[HSE] V_N near the Al2O3/GaN(0001) interface, 6.2 Å into the GaN from interface 2 (N-face (000-1) GaN against Al2O3), site bonded to 4 Ga (remark: one site in one model; a metastable level; this method missed its lab check): ET,vert(+3→+2) − EV(GaN) = 1.39 eV, Franck-Condon relaxation energy in charge state +2 after the vertical transition from +3 = 0.96 eV, ET,vert(+2→+3) − EV(GaN) = -0.45 eV, Franck-Condon relaxation energy in charge state +3 after the vertical transition from +2 = 0.88 eV, configuration coordinate displacement ΔQ for the +3/+2 transition = 4.0 amu^½ Å
[HSE] N vacancy near the heterointerface of Al0.25Ga0.75N grown pseudomorphically on GaN(0001), 3.6 Å into the GaN from interface 2 (N-face (000-1) GaN against Al0.25Ga0.75N), site bonded to 4 Ga (remark: one site in one model; this method missed its lab check): ET,vert(0→-1) − EV(GaN) = 3.84 eV, Franck-Condon relaxation energy in charge state -1 after the vertical transition from 0 = 0.70 eV, ET,vert(-1→0) − EV(GaN) = 2.37 eV, Franck-Condon relaxation energy in charge state 0 after the vertical transition from -1 = 0.77 eV, configuration coordinate displacement ΔQ for the 0/-1 transition = 3.0 amu^½ Å